Simulation summary

Task: estimate the DFT-PBEsol result for Cd2HfZrN4 (P2/m).
Answer: density 9.107 g/cm3, nearest-neighbor distance averaged over all atoms 2.267 Å, lattice parameter along the a axis 5.681 Å, lattice parameter b 3.290 Å, unit-cell parameter c 5.699 Å and β (conventional cell) 109.5 deg

Q: What does DFT-HSE06 give for Hg2SiSe4 (No. 121)?
A: The density is 6.234 g/cm3, the nearest-neighbor distance averaged over all atoms is 2.392 Å, the lattice parameter along the a axis is 6.133 Å, the unit-cell parameter c is 10.55 Å and the average distance from the Se site to the atoms in its nearest-neighbour shell is 2.278 Å.

Task: estimate the DFT-r2SCAN result for Mg4Pd3Cu (No. 63).
Answer: density 6.374 g/cm3, nearest-neighbor distance averaged over all atoms 2.720 Å, lattice parameter along the a axis 6.235 Å, lattice parameter b 12.59 Å and unit-cell parameter c 6.373 Å

Q: What does DFT-r2SCAN give for Cd2SnSTeSe (No. 63)?
A: The density is 6.407 g/cm3, the nearest-neighbor distance averaged over all atoms is 2.831 Å, the lattice parameter along the a axis is 5.855 Å, the lattice parameter b is 17.64 Å, the unit-cell parameter c is 5.841 Å and the Cd-site bond length averaged over the 6 nearest neighbours is 2.926 Å.

Task: estimate the r2SCAN+rVV10 result for Nb2SSeTe2 (No. 156) (ordered P3m1 structure with 10% unlike-atom pairs).
Answer: density 6.335 g/cm3, nearest-neighbor distance averaged over all atoms 2.623 Å, lattice parameter along the a axis 3.554 Å and unit-cell parameter c 52.92 Å

Task: estimate the DFT-PBEsol result for Y2CoTiO6 (No. 148).
Answer: density 5.707 g/cm3, nearest-neighbor distance averaged over all atoms 2.001 Å, lattice parameter along the a axis 5.477 Å, unit-cell parameter c 12.79 Å and Ti-site bond length averaged over the 6 nearest neighbours 1.940 Å

Task: estimate the DFT-HSE06 result for PbBeZn2S4 (No. 156).
Answer: density 4.644 g/cm3, nearest-neighbor distance averaged over all atoms 2.312 Å, lattice parameter along the a axis 3.774 Å, unit-cell parameter c 13.77 Å and average distance from the S site to the atoms in its nearest-neighbour shell 2.299 Å

Task: estimate the DFT-PBEsol result for NaBrF6 (No. 166).
Answer: density 3.270 g/cm3, nearest-neighbor distance averaged over all atoms 1.991 Å, lattice parameter along the a axis 7.447 Å, unit-cell parameter c 6.879 Å and Na-site bond length averaged over the 12 nearest neighbours 2.773 Å

Q: What does DFT-r2SCAN give for MnNi15 (No. 221)?
A: The density is 9.000 g/cm3, the nearest-neighbor distance averaged over all atoms is 2.391 Å, the lattice parameter along the a axis is 5.567 Å and the Ni-site bond length averaged over the 8 nearest neighbours is 2.408 Å.

Task: estimate the DFT-PBEsol result for Cs2NaLi2Br5 (No. 2).
Answer: density 3.533 g/cm3, nearest-neighbor distance averaged over all atoms 2.773 Å, lattice parameter along the a axis 8.407 Å, lattice parameter b 9.623 Å and unit-cell parameter c 9.714 Å

Q: What does r2SCAN+rVV10 give for CdSn2O2I2 (No. 12)?
A: The density is 6.035 g/cm3, the nearest-neighbor distance averaged over all atoms is 2.403 Å, the lattice parameter along the a axis is 12.68 Å, the lattice parameter b is 3.903 Å, the unit-cell parameter c is 8.436 Å and the β (conventional cell) is 123.1 deg.

Q: What does DFT-r2SCAN give for ordered In0.5Ga0.5P (No. 160)?
A: The density is 4.468 g/cm3, the nearest-neighbor distance averaged over all atoms is 2.420 Å, the lattice parameter along the a axis is 4.010 Å, the unit-cell parameter c is 78.95 Å and the P-site bond length averaged over the 4 nearest neighbours is 2.461 Å.

Task: estimate the DFT-r2SCAN result for Hf4Ru5In (No. 123).
Answer: density 13.21 g/cm3, nearest-neighbor distance averaged over all atoms 2.763 Å, lattice parameter along the a axis 3.233 Å, unit-cell parameter c 16.05 Å and In-site bond length averaged over the 14 nearest neighbours 2.985 Å

Task: estimate the DFT-r2SCAN result for Y3TiO (No. 221).
Answer: density 4.880 g/cm3, nearest-neighbor distance averaged over all atoms 2.614 Å, lattice parameter along the a axis 4.827 Å and Ti-site bond length averaged over the 12 nearest neighbours 3.413 Å

Q: What does DFT-r2SCAN give for CoCu3Al4 (No. 65)?
A: The density is 5.970 g/cm3, the nearest-neighbor distance averaged over all atoms is 2.495 Å, the lattice parameter along the a axis is 5.944 Å, the lattice parameter b is 11.67 Å, the unit-cell parameter c is 2.866 Å and the Co-site bond length averaged over the 8 nearest neighbours is 2.464 Å.

Q: What does DFT-r2SCAN give for ZrNb2SiC4 (No. 156)?
A: The density is 5.326 g/cm3, the nearest-neighbor distance averaged over all atoms is 2.012 Å, the lattice parameter along the a axis is 3.401 Å, the unit-cell parameter c is 10.99 Å and the average distance from the Nb site to the atoms in its nearest-neighbour shell is 2.070 Å.

Task: estimate the DFT-PBEsol result for LiSiNO (No. 59).
Answer: density 3.569 g/cm3, nearest-neighbor distance averaged over all atoms 1.865 Å, lattice parameter along the a axis 2.712 Å, lattice parameter b 3.834 Å, unit-cell parameter c 5.819 Å and Si-site bond length averaged over the 6 nearest neighbours 1.873 Å

Q: What does DFT-r2SCAN give for Ga3Sc2In2N7 (No. 139)?
A: The density is 6.704 g/cm3, the nearest-neighbor distance averaged over all atoms is 2.102 Å, the lattice parameter along the a axis is 3.186 Å, the unit-cell parameter c is 30.59 Å and the Ga-site bond length averaged over the 6 nearest neighbours is 2.192 Å.

Task: estimate the rev-vdW-DF2 result for LuInCl6 (No. 15).
Answer: density 3.805 g/cm3, nearest-neighbor distance averaged over all atoms 2.564 Å, lattice parameter along the a axis 12.06 Å, lattice parameter b 11.31 Å, unit-cell parameter c 6.539 Å and β (conventional cell) 100.5 deg

Task: estimate the DFT-r2SCAN result for Ag3ZrF7 (R3m).
Answer: density 5.877 g/cm3, nearest-neighbor distance averaged over all atoms 2.149 Å, lattice parameter along the a axis 7.359 Å, unit-cell parameter c 9.900 Å and Zr-site bond length averaged over the 7 nearest neighbours 2.072 Å

Q: What does DFT-PBEsol give for TiPtO4 (No. 44)?
A: The density is 8.004 g/cm3, the nearest-neighbor distance averaged over all atoms is 1.953 Å, the lattice parameter along the a axis is 6.443 Å, the lattice parameter b is 6.481 Å and the unit-cell parameter c is 12.20 Å.

Q: What does HSE06+D3 give for C5H3BrN2Se2 (No. 1) (4 GPa)?
A: The density is 3.355 g/cm3, the nearest-neighbor distance averaged over all atoms is 1.346 Å and the average distance from the Se site to the atoms in its nearest-neighbour shell is 1.860 Å.

Task: estimate the DFT-PBEsol result for half-Heusler ErNiSb (F-43m) (+2% biaxial strain in the (110) plane).
Answer: density 9.224 g/cm3, nearest-neighbor distance averaged over all atoms 2.701 Å, shortest Er–X distance (X in the first shell) 2.717 Å, largest Er–ligand distance in the first coordination shell 2.744 Å and lattice strain Δd/d_0 of the (110) planes -1.493 %

Q: What does DFT-r2SCAN give for ZnAuAlTe4 (I-4)?
A: The density is 6.281 g/cm3, the nearest-neighbor distance averaged over all atoms is 2.645 Å, the lattice parameter along the a axis is 5.948 Å, the unit-cell parameter c is 11.95 Å and the Au-site bond length averaged over the 4 nearest neighbours is 2.692 Å.

Q: What does DFT-r2SCAN give for Cu4MgCd3Bi4 (No. 215)?
A: The density is 8.992 g/cm3, the nearest-neighbor distance averaged over all atoms is 2.789 Å, the lattice parameter along the a axis is 6.448 Å and the Mg-site bond length averaged over the 4 nearest neighbours is 2.802 Å.

Q: What does DFT-PBEsol give for Ta3GeN (Cmcm)?
A: The density is 14.81 g/cm3, the nearest-neighbor distance averaged over all atoms is 2.249 Å, the lattice parameter along the a axis is 3.315 Å, the lattice parameter b is 10.45 Å, the unit-cell parameter c is 8.151 Å and the Ta-site bond length averaged over the 2 nearest neighbours is 2.171 Å.

Q: What does DFT-r2SCAN give for Ag2Ga2SSe3 (No. 1) (ordered P1 structure with 58% unlike-atom pairs)?
A: The density is 5.385 g/cm3, the nearest-neighbor distance averaged over all atoms is 2.386 Å, the lattice parameter along the a axis is 7.057 Å, the lattice parameter b is 7.144 Å and the unit-cell parameter c is 8.137 Å.

Q: What does DFT-r2SCAN give for Cu4In3Bi (No. 12)?
A: The density is 8.745 g/cm3, the nearest-neighbor distance averaged over all atoms is 2.608 Å, the lattice parameter along the a axis is 10.05 Å, the lattice parameter b is 8.378 Å, the unit-cell parameter c is 8.846 Å and the β (conventional cell) is 124.5 deg.

When TiAl2 (I41/amd) is measured, the density is 3.512 g/cm³ (X-ray density) and a = 3.976, c = 24.36 Å (HfGa2 type).
Task: estimate the DFT-PBEsol result for r-TiAl2.
Answer: density 3.623 g/cm3, nearest-neighbor distance averaged over all atoms 2.715 Å, lattice parameter along the a axis 3.936 Å, unit-cell parameter c 24.11 Å and Al-site bond length averaged over the 12 nearest neighbours 2.801 Å

Task: estimate the DFT-r2SCAN result for NbMo3 (No. 71).
Answer: density 9.786 g/cm3, nearest-neighbor distance averaged over all atoms 2.739 Å, lattice parameter along the a axis 3.185 Å, lattice parameter b 4.502 Å, unit-cell parameter c 18.02 Å and Nb-site bond length averaged over the 8 nearest neighbours 2.765 Å

Q: What does DFT-r2SCAN give for Cs2Zn2SbP (No. 51)?
A: The density is 4.685 g/cm3 and the nearest-neighbor distance averaged over all atoms is 2.895 Å.

Task: estimate the DFT-HSE06 result for Y2CuAgSe4 (No. 12) (ordered C2/m structure with 0% unlike-atom pairs).
Answer: density 5.536 g/cm3, nearest-neighbor distance averaged over all atoms 2.624 Å, lattice parameter along the a axis 13.44 Å, lattice parameter b 8.301 Å, unit-cell parameter c 9.855 Å and β (conventional cell) 133.4 deg